{"formula": "ordered Sn0.3Ge0.3Si0.4", "sg": "Imm2", "xc": "PET-OMat-S (machine-learned potential)", "energy of mixing from Ge3Si2 and Sn3Si2 in the Imm2 structure [meV/atom]": 22.94}